formula; symmetry; functional; result
tetragonal Ba1 F12 V4; I4/mmm, #139; r²SCAN+U; density of electronic states at εF 0.24 per eV per atom
monoclinic Cl3 O1 Pu2; C2/m, #12; r²SCAN+U; "ΔE_hull 15 meV/atom; density 6.93 g/cm^3"